{"formula": "TiCrCl6", "sg": "R3", "case": "sheet, 1 layer", "xc": "rev-vdW-DF2", "cleavage energy [J m⁻²]": 0.21}
{"formula": "CdCl2", "sg": "R-3m, rhombohedral", "case": "two-dimensional (2D) nanosheet, layer count 1", "xc": "LDA", "cleavage energy [J m⁻²]": 0.22}